{"formula": "CH3CH(CH3)NCHCHNC(CH2)CH3* on Al-terminated NiAl(100)", "xc": "RPBE//rev-vdW-DF2", "remark": "the same calculation in rev-vdW-DF2 missed its lab check", "adsorption energy (negative if bound) [eV]": -2.80, "formation energy (against CH4(g), NH3(g) and H2(g)) [eV]": 8.04}
{"formula": "wurtzite AlN", "sg": "P63mc, No. 186", "case": "Ge–Si defect pair (GeAl–SiAl), charge -1, spin 1/2, about Cs symmetry, nucleus: Si with 4 N at 1.68 to 1.81 Å, part of the defect, 3.47 Å from the atom with the most spin", "xc": "r2SCAN on HSE06 geometries", "remark": "this charge is never the stable one", "net spin on the atom (in its Voronoi cell) [electrons]": 0.010}
{"formula": "Ni2Si", "sg": "Pnma, No. 62", "case": "Ru replacing Si (RuSi)", "xc": "r²SCAN", "remark": "not checked against measurements", "solution energy (against bulk Ru and bulk Si) [eV]": 3.01}
{"formula": "near-interface interstitial H atom in the Si3N4-on-GaN(1-100) stack", "case": "within amorphous Si3N4, 1.3 Å off interface 2, attached to 1 N in charge state q = +1, to 1 Si in charge state q = -1", "xc": "r²SCAN", "remark": "one site in one model; one charge is only metastable; its depth differs with its charge; the same calculation in HSE06 missed its lab check", "transition level above valence band of GaN (+1/-1) [eV]": 3.15}
{"formula": "MgSe4Zn3", "sg": "P-43m, No. 215", "case": "Si replacing Zn (SiZn), alloy with ordered site occupancies, growth conditions best suited to forming the defect, μ_Si − μ_Si(elemental) = 0 eV, μ_Zn − μ_Zn(elemental) = -0.85 eV", "xc": "r2SCAN with HSE06 band edges", "remark": "not checked against measurements", "formation energy with Fermi level at valence band top (charge +2) [eV]": -1.42, "formation energy with Fermi level at valence band top (charge 0) [eV]": 2.19, "formation energy with Fermi level at valence band top (charge -1) [eV]": 5.13, "formation energy with Fermi level at valence band top (charge -2) [eV]": 8.09}
{"formula": "Nb in place of one Ta atom 4.2 Å below the Si-terminated TaSi2(10-12) surface", "xc": "BEEF-vdW on rescaled rev-vdW-DF2 geometries", "remark": "the same calculation in rev-vdW-DF2 missed its lab check on pure metals", "substitution energy (Nb taken from solid Nb, Ta returned to solid Ta) [eV]": -0.22}
{"formula": "amorphous In-Zn oxide (In:Zn = 1:2)", "case": "O atom (bonded to 4 Zn; 3.94 Å from the defect) at interstitial H (charge +1; as a hydroxyl; nearest metals Zn at 2.4 Å, Zn at 2.4 Å, Zn at 2.5 Å, Zn at 2.6 Å and In at 2.8 Å)", "xc": "LAK on r2SCAN geometries", "remark": "such values missed their lab check; a learned potential made the glass", "quadrupole coupling C_Q of ¹⁷O [MHz]": -1.78}
{"formula": "β-Si3N4(0001) with 6.0 NH2 and 6.0 NH per nm²", "case": "N atom (in a molecule with no bond to the surface; bonded to 2 C and Ta; N-C 1.45 Å, N-Ta 2.04 Å; one of 4 alike) of intact adsorbed Ta(NMe2)5, coverage 0.67 per nm²", "xc": "HSE06 ΔSCF on r2SCAN+rVV10 geometries", "remark": "not checked against measurements", "core-level N 1s binding-energy shift (relative to N bonded to 2 C and Ta in gaseous Ta(NMe2)5, a mean over 4 such atoms) [eV]": -0.83}
{"formula": "individual Zr atom on the (110) surface of Rh", "xc": "transition-state theory on r2SCAN+rVV10 with PBEsol's prefactor", "remark": "this method missed its lab check on barriers; the adatom is metastable, as it's lower once it enters or rearranges the surface; the slab's magnetism may be an artefact; the prefactor is assumed, and may be tenfold off", "rate per path of exchange with a surface atom (25 °C) [s⁻¹]": 2.9e+06, "rate per path of exchange with a surface atom (100 °C) [s⁻¹]": 4.1e+07, "rate per path of exchange with a surface atom (250 °C) [s⁻¹]": 8.2e+08, "rate per path of exchange with a surface atom (400 °C) [s⁻¹]": 4.3e+09}
{"formula": "amorphous InGaZnO_x (In/Ga/Zn molar ratio 1/2/1)", "case": "O atom (bonded to 1 In, 1 Ga and 2 Zn; 3.00 Å from the defect) at an O vacancy holding two H (charge +2; as one H on metal and a hydroxyl; the missing O was bonded to 1 In, 1 Ga and 1 Zn; nearest metals Zn at 1.9 Å, Ga at 2.1 Å, In at 2.9 Å, Ga at 3.3 Å and Ga at 3.3 Å)", "xc": "r²SCAN", "remark": "not checked against measurements; a learned potential made the glass; without the cell's charged background, about 0.2 eV higher per unit of positive charge; with the core hole its sign may differ", "initial-state O 1s binding-energy shift (relative to its element's mean in the defect-free film) [eV]": 0.04, "initial-state O 1s binding-energy shift (relative to the same atom without the defect) [eV]": -0.10}
{"formula": "near-interface interstitial O atom in the Al2O3-on-Al0.25Ga0.75N(0001) stack", "case": "0.5 Å into the Al0.25Ga0.75N from interface 1, the Ga face, (0001), of Al0.25Ga0.75N against Al2O3, bonded to 1 Al + 3 Ga at charge +2, bonded to 1 Al + 2 Ga at charge -2", "xc": "TASK", "remark": "one site in one model; includes a wider rearrangement of the stack; the defect moves or rebonds away from this site; the same calculation in HSE06 missed its lab check", "effective correlation energy U (charge +1) [eV]": 0.06}
{"formula": "zirconium diffusion along the coincidence-site-lattice interface between copper (111) and nitrogen-terminated TiN(111)", "case": "near-coincidence 4:3 cell, rotated through 30°, TiN layer under -2.4% and -2.4% in-plane strain", "xc": "PBEsol", "remark": "the same calculation in r2SCAN missed its lab check; an idealized interface; may depend on the cell's width", "energy of the Zr interstitial or interstitialcy above the most stable state of Zr there [eV]": 2.61}